Calculated properties

AgAlGeSe4 in I-4 | r2SCAN+rVV10 and r2SCAN | elastic stiffness C11: 56.3 GPa | elastic stiffness C12: 24.6 GPa | elastic stiffness C13: 35.4 GPa | elastic stiffness C33: 55.3 GPa | elastic stiffness C44: 28.0 GPa | elastic stiffness C66: 25.1 GPa
CsLiSO3·2H2O in Cm | r2SCAN | elastic stiffness C11: 43.5 GPa | elastic stiffness C12: 11.7 GPa | elastic stiffness C13: 16.4 GPa | elastic stiffness C22: 70.8 GPa | elastic stiffness C23: 17.7 GPa | elastic stiffness C33: 39.0 GPa
CuBe₂GaTe₄ in I4̄2m | r2SCAN+rVV10 and r2SCAN | elastic stiffness C11: 91.1 GPa | elastic stiffness C12: 43.7 GPa | elastic stiffness C13: 44.3 GPa | elastic stiffness C33: 91.7 GPa | elastic stiffness C44: 44.3 GPa | elastic stiffness C66: 43.8 GPa
Y3Au3Sb4 in I-43d | r2SCAN | elastic stiffness C11: 142 GPa | elastic stiffness C12: 58.8 GPa | elastic stiffness C44: 43.4 GPa
KB5O6(OH)4·2H2O in Aea2 | r2SCAN+rVV10 and r2SCAN | elastic stiffness C44: 10.3 GPa | elastic stiffness C55: 4.9 GPa | elastic stiffness C66: 7.6 GPa
K₃B₃O₄(OH)₄·2H₂O in Cmc2₁ | r2SCAN | elastic stiffness C11: 73.0 GPa | elastic stiffness C12: 29.9 GPa | elastic stiffness C13: 28.0 GPa | elastic stiffness C22: 65.2 GPa | elastic stiffness C23: 18.5 GPa | elastic stiffness C33: 53.9 GPa
α-quartz SiO₂ in P3₂21 | r2SCAN | elastic stiffness C11: 85.8 GPa | elastic stiffness C12: 8.4 GPa | elastic stiffness C13: 12.0 GPa | elastic stiffness C33: 106 GPa | elastic stiffness C44: 58.9 GPa | elastic stiffness C14: 18.3 GPa [lab value: C11 = 86.8 GPa (quartz, trigonal, single crystal, 298 K), C12 = 6.99 GPa (α-quartz, single crystal, 298 K), C13 = 11.9 GPa (α quartz, single crystal), C33 = 107.2 GPa (quartz, single crystal, 293 K), C44 = 57 GPa (trigonal, single crystal)]
ZnBe₃Se₄ in P4̄3m | r2SCAN | elastic stiffness C11: 121 GPa | elastic stiffness C12: 53.6 GPa | elastic stiffness C44: 59.4 GPa
TlAgTeO₃ in Iba2 | r2SCAN+rVV10 and r2SCAN | elastic stiffness C44: 8.2 GPa | elastic stiffness C55: 14.9 GPa | elastic stiffness C66: 8.7 GPa
Ca₂BiO₂(AsO₄) in Cmc2₁ | r2SCAN | elastic stiffness C11: 137 GPa | elastic stiffness C12: 28.8 GPa | elastic stiffness C13: 54.1 GPa | elastic stiffness C22: 88.9 GPa | elastic stiffness C23: 53.4 GPa | elastic stiffness C33: 185 GPa
wurtz-kesterite Ag₂ZnSiS₄ | r2SCAN | elastic stiffness C11: 116 GPa | elastic stiffness C12: 49.8 GPa | elastic stiffness C13: 50.7 GPa | elastic stiffness C22: 89.2 GPa | elastic stiffness C23: 54.4 GPa | elastic stiffness C33: 92.5 GPa
Ca₂GeB₂O₇ in P4̄2₁m | r2SCAN | elastic stiffness C11: 283 GPa | elastic stiffness C12: 109 GPa | elastic stiffness C13: 74.3 GPa | elastic stiffness C33: 236 GPa | elastic stiffness C44: 71.6 GPa | elastic stiffness C66: 100 GPa